First-principles data

ordered GaP0.5As0.5 in Cm, +1% (010) biaxial strain
functional: GGA-PBEsol
mean atomic volume: 21.6 Å³/atom

MnNb4 in C2/m
functional: r2SCAN meta-GGA
theoretical density: 8.582 g/cm^3
avg. NN distance r_NN: 2.663 Å
lattice parameter along the a axis: 12.97 Å
unit cell dimension b: 4.415 Å
lattice constant c: 2.915 Å
conventional unit cell angle β: 98.65 deg